Calculated properties

With PET-OMat-S (machine-learned potential), we obtain for ordered Ba₀.₅Sr₀.₅Hf₀.₅Zr₀.₅O₃ (space group Pmmm) (remark: doubtful: the cell and its end members may not have kept one structure) an energy of mixing from Ba2HfZrO6 and Sr2HfZrO6 in the P4/mmm structure of 1.719 meV/atom.